crystal  symmetry  functional  remark  energy of formation [eV per atom]  experimental value
Si3P4  I-43d  r2SCAN+D3(BJ)  doubtful: it includes the strain energy of another functional's geometry  0.02  -
GeScSbSe2Te2  I-4m2  SevenNet-0 (machine-learned potential)  -  -0.54  -
Ca2TiCrO6  P4/mmm  GGA-PBEsol  -  -2.85  -
TiCoSi  Pnma  GGA-PBE  -  -0.82  -
Heusler Ni2MnSb  Fm-3m  GGA-PBE  -  -0.10  -
TaAlB4  Pmmm  r2SCAN+SOC  doubtful: it includes the strain energy of another functional's geometry  -0.32  -
Cu3MnVSb4  P63/mmc  GGA-PBE  -  -0.05  -
Pb2BiTaO6  Fm-3m  SevenNet-l3i5 (machine-learned potential)  -  -1.63  -
L12 LaTl3  -  GGA-PBEsol  -  -0.37  formation enthalpy = -181 kJ/mol, or -0.468 eV/atom (AuCu3 type, 298 K, calorimetry)
ordered SrZr0.5Ti0.5O3  P4/mmm  r²SCAN  doubtful: it includes the strain energy of another functional's geometry  -3.53  -
SrNi2GaSi  I4mm  PET-OMat-S (machine-learned potential)  -  -0.48  -
AlB7N8  Amm2  DFT-LDA  doubtful: it includes the strain energy of another functional's geometry  -1.35  -
Au3Na5O4  I4/mmm  MACE-MPA-0 (machine-learned potential)  -  -0.97  -
Rb2Au2Zr2PN3  Fmm2  GGA-PBEsol  -  -0.55  -
HfTa3C4  Pmmm  optB86b-vdW  doubtful: it includes the strain energy of another functional's geometry  -0.80  -
RuCoBr6  P-31m  SevenNet-0 (machine-learned potential)  doubtful: it includes the strain energy of another functional's geometry  -0.37  -
TaPtS4  P2/m  PBE+D3(BJ)  -  -0.68  -
B2NP  R3m  PET-OMAD-S (machine-learned potential)  -  -0.38  -
In2SiGeO7  Cm  GGA-PBE  doubtful: it includes the strain energy of another functional's geometry  -1.92  -
ordered PbHf0.5Ti0.5O3  Amm2  GGA-PBE  -  -2.45  -
CaPbHf2O6  Pmm2  GGA-PBE  doubtful: it includes the strain energy of another functional's geometry  -2.94  -
Y2InN3  C2/m  PET-OMat-S (machine-learned potential)  -  -1.11  -
SnHgSe2  R-3m  r²SCAN  -  -0.27  -
ScTe  P63mc  GGA-PBEsol  -  -0.70  -
Sn6Te5Se  Amm2  rev-vdW-DF2  -  -0.30  -
SrBi2TiO6  R32  LAK  doubtful: it includes the strain energy of another functional's geometry  -2.09  -
Ni4SiV3  Pm  PET-OMat-S (machine-learned potential)  -  -0.23  -
Fe2Pb  P63/mmc  PET-OMat-S (machine-learned potential)  -  0.57  -
RuCoPtSi6  Imm2  r²SCAN  doubtful: it includes the strain energy of another functional's geometry  -0.39  -
Pb2BiNbO6  I4/m  GGA-PBEsol  -  -1.72  -
TiBiAl2O6  R32  GGA-PBE  -  -2.28  -
WRe3  Pmma  GGA-PBE  doubtful: it includes the strain energy of another functional's geometry  0.22  -